DFT results

When the (100) facet of calcium cadmium fluoride (CaCdF₄) (C2/m, monoclinic) (thickness t = 12.5 Å) is calculated with PBEsol+D3, the ionization potential is 7.9 eV. We ran PBEsol on an isolated sheet of indium telluride (InTe) and found that its ionization potential is 5.5 eV.